Q: What does r2SCAN with HSE06 band edges give for the point defect Sn_i in KTP-type KSnO(PO4) (remark: further charges may be stable)?
A: The (+3/+2) defect level above the top of the valence band is 0.33 eV, the (+3/+2) defect level below the bottom of the conduction band is 4.85 eV, the (+2/0) defect level above the top of the valence band is 3.96 eV and the (+2/0) defect level below the bottom of the conduction band is 1.23 eV.

Q: What does hybrid DFT (HSE06) give for C on O's site in Zn2AlO2N [Cmc21] (remark: further charges may be stable)?
A: The (+4/+3) defect level above the top of the valence band is 1.12 eV, the (+4/+3) defect level below the bottom of the conduction band is 2.20 eV, the (+3/0) defect level above the top of the valence band is 1.50 eV, the (+3/0) defect level below the bottom of the conduction band is 1.81 eV, the (0/−1) defect level above the top of the valence band is 2.15 eV and the (0/−1) defect level below the bottom of the conduction band is 1.16 eV.

Task: estimate the hybrid DFT (HSE06) result for the point defect K_Ba in Ba4Ga2O7 [#14] (atomic position 4e: 0.25, 0.55, 0.79) (remark: further charges may be stable).
Answer: (+1/0) defect level above the top of the valence band 0.52 eV, (+1/0) defect level below the bottom of the conduction band 4.53 eV, (0/−1) defect level above the top of the valence band 0.63 eV and (0/−1) defect level below the bottom of the conduction band 4.42 eV

Task: estimate the hybrid DFT (HSE06) result for the point defect Mo_Zn in ZnMo2O7 [#4].
Answer: (+4/+3) defect level above the top of the valence band 1.59 eV, (+4/+3) defect level below the bottom of the conduction band 3.26 eV, (+3/+2) defect level above the top of the valence band 1.95 eV, (+3/+2) defect level below the bottom of the conduction band 2.90 eV, (+2/+1) defect level above the top of the valence band 2.62 eV and (+2/+1) defect level below the bottom of the conduction band 2.23 eV

Q: What does r2SCAN+rVV10 with HSE06 band edges give for O on P's site in In4AsP3 [Amm2] (site 4d at 0 0.25 0.62)?
A: The (+1/0) defect level above the top of the valence band is 0.89 eV and the (+1/0) defect level below the bottom of the conduction band is 0.21 eV.

Task: estimate the hybrid DFT (HSE06) result for the point defect O_F in Pr5Si2O8(SeO3)3F [#2] (remark: 4f levels left out).
Answer: (+1/0) defect level above the top of the valence band 0.58 eV, (+1/0) defect level below the bottom of the conduction band 5.00 eV, (0/−1) defect level above the top of the valence band 1.23 eV and (0/−1) defect level below the bottom of the conduction band 4.35 eV

Task: estimate the DFT (r2SCAN) result for the Ge_Al–C_N complex in aluminum nitride.
Answer: (+1/0) defect level above the top of the valence band 0.45 eV and (0/−2) defect level above the top of the valence band 4.81 eV

Task: estimate the hybrid DFT (HSE06) result for the point defect Mg_Er in KErO2 [#166] (remark: further charges may be stable; 4f levels left out).
Answer: (+1/−1) defect level above the top of the valence band 0.80 eV and (+1/−1) defect level below the bottom of the conduction band 4.83 eV